At the MS1 level, the Y_{Hf} defect in Hf2CSn (R-3m) (1-in-14 replacement) shows a density of states within about 0.4 eV of the Fermi level of 0.410 states/eV per atom.
According to PBEsol, SrMgAu5 (I-4m2) has an energy of formation of -0.53 eV per atom.
According to DD-RSH-CAM, InGa2AlP4 (P3m1) has a theoretical widest gap near the Fermi level of 1.948 eV and a theoretical gap between filled and empty levels of 1.948 eV.
According to PBEsol, the V_{Zn}^0 defect in ordered Hf0.5Zr0.5Zn2 (F-43m) (24-atom cell, μi = μi(pure element)) has a defect formation energy of 1.87 eV.
According to PBEsol, the Mn3Hf2Ge (10-10) surface (P63/mmc) (d_slab = 4.3 Å) has a mean distance to the nearest neighbour of 2.401 Å, a distance between the film's outermost nuclei of 3.298 Å and a shortest distance between two atoms of 2.058 Å.
At the r²SCAN level, Hf substituting for Zr (7-fold site) in Zr5Sb4 (P63/mcm) (5% Hf) shows a lattice constant a of 8.816 Å, a lattice constant c of 5.949 Å, a mean distance from the doped site to its 7 nearest neighbours of 3.002 Å and a change in volume per atom of -0.214 %.
According to PBEsol, the ordered Ta0.5Nb0.5Mo (010) surface (Cmm2) (d_slab = 9.2 Å) has a surface energy of 2.77 J/m².
At the PET-MAD-S 1.6 (machine-learned potential) level, the Se_{As} defect (next to 1 Al and 3 Ga) in AlGaInAs3 (P3m1) (1-in-12 replacement) shows a substitution energy of -0.23 eV.
At the LDA level, the MoTi2 (001) surface (I4/mmm) (d_slab = 9.4 Å) (remark: doubtful: it includes the strain energy of another functional's geometry) shows a surface energy of 1.68 J/m².
At the MACE-MPA-0 (machine-learned potential) level, the (110) surface of La8Zn (I4/mmm) (7.5 Å film) shows a surface energy of 0.66 J/m².
At the HSE06 level, the Ni_{Fe} defect in PdFeNb2 (P4/mmm) (with 12.5% nickel) shows a density of states within about 0.4 eV of the Fermi level of 0.650 states/eV per atom.
At the LDA level, the YO2 (010) surface (C2/m) (d_slab = 9.3 Å) shows an electron affinity of 1.67 eV.
At the PET-OMat-S (machine-learned potential) level, RhV2C (P63/mmc) (remark: without LO-TO splitting) shows a top optical phonon of 714 cm⁻¹.
According to r²SCAN, the (100) surface of BaEu2NiO5 (Immm) (5.7 Å film) has a work function of 3.51 eV.
At the HSE06 level, Ge substituting for P (next to 3 Al and 1 Ga) in Ga5Al3N6P2 (Cm) (1 in 4) (remark: doubtful: it includes the strain energy of another functional's geometry) shows a substitution energy of 2.82 eV.
At the rVV10 level, a sheet of BiSF (Pnma) (3 layers) shows a cleavage energy of 0.83 J/m².
According to LDA, the Rh3Ru (0001) surface (P63/mmc) (d_slab = 8.6 Å) has a density of states within about 0.2 eV of the Fermi level of 1.518 states/eV per atom.
At the PBEsol+U level, the V_{Cs}^0 defect in MnCsBr3 (P63/mmc) (30-site supercell) (remark: not the ground state) shows a net spin moment of the cell of 29 μB and a largest spin moment on one atom of 4.540 μB.
According to PBEsol, Na substituting for Cd in CsRbCd2Sb2 (P4mm) (1 in 8) has a substitution energy of -0.12 eV.
At the r²SCAN level, the BiYLaTe (11-20) surface (R3m) (d_slab = 6.7 Å) shows a surface energy of 0.88 J/m².
According to HSE03, infinite-layer NiLaO2 has a largest spin moment on one atom of 1.030 μB.
At the PBEsol level, Hf2NiCu3Ga2 (P3m1) shows a lowest optical phonon at the zone centre (negative if imaginary) of 92.49 cm⁻¹.
According to r2SCAN+rVV10, the CoBaSi (100) surface (P4/nmm) (d_slab = 5.8 Å) has a work function of 2.18 eV.
At the HSE06 level, the Ge_{Al} defect in Ti2Al2BaO8 (P-3) (1-in-4 replacement) shows a theoretical widest gap near the Fermi level of 5.304 eV, a theoretical gap between filled and empty levels of 0.000 eV, a net spin moment of the cell of 1 μB and a largest spin moment on one atom of 0.825 μB.
At the PBEsol level, the V_{Ni}^0 defect in Co2NiS4 (Fd-3m) (28-atom cell, μi = μi(pure element)) shows a defect formation energy of 1.81 eV.
At the HSE06 level, the NH4At (110) surface (P-43m) (d_slab = 9.2 Å) shows a theoretical smallest direct gap of 3.159 eV.
At the HSE06 level, the Ga4Rh5Ti (110) surface (P4/mmm) (d_slab = 8.3 Å) shows a work function of 4.72 eV.
At the HSE06 level, the As_{Al} defect (site 1 of 2) in Al4SrO7 (C2/c) (1-in-16 replacement) shows a theoretical widest gap near the Fermi level of 4.861 eV and a theoretical gap between filled and empty levels of 4.861 eV. As measured, Al4SrO7 (C2/c) has an optical gap of 5.11 eV (powder, doped with 15% Dy3+, combustion synthesis, UV absorption).
According to r²SCAN, the Nb_{Si} defect in beta-Y2Si2O7 (C2/m) (1-in-6 replacement) has a substitution energy of 2.59 eV.
At the GAM level, P substituting for S (site 1 of 3) in a sheet of InAlS3 (1 in 24) shows a net spin moment of the cell of 1 μB and a largest spin moment on one atom of 0.410 μB.
At the LDA level, Si7C3 (Cm) shows a density of states within about 0.4 eV of the Fermi level of 0.136 states/eV per atom.
According to PET-MAD-S 1.6 (machine-learned potential), Ru5Nb2Ta (Pbam) has a shear modulus (Hill average) of 103.4 GPa, a Young's modulus (Hill average) of 266.6 GPa, a Poisson's ratio (Hill average) of 0.289, a longitudinal speed of sound in a polycrystal of 5.425 km/s, a transverse speed of sound in a polycrystal of 2.957 km/s and an elastic Debye temperature of 395.5 K.